struvite (NH₄MgPO₄·6H₂O), lithium incorporated on the magnesium sublattice / hybrid DFT (HSE06) (remark: further charges may be stable) / E(-/+) - E_VBM 1.24 eV / E_CBM - E(-/+) 5.48 eV
trigonal As₂O₆Sr (P3̄1m, trigonal), interstitial arsenic / hybrid DFT (HSE06) / E(3+/5+) - E_VBM 1.74 eV / E_CBM - E(3+/5+) 3.85 eV / E(+/3+) - E_VBM 2.71 eV / E_CBM - E(+/3+) 2.89 eV / E(0/+) - E_VBM 4.21 eV / donor ionization energy (0/+) 1.38 eV